DFT results

Task: estimate the PBEsol+D3(BJ) result for GeSiCSn (space group No. 25) (at a pressure of 10 GPa).
Answer: density of states within about 0.2 eV of the Fermi energy 0.239 states/eV per atom and Fermi velocity averaged over the Fermi surface 8.894 10⁵ m/s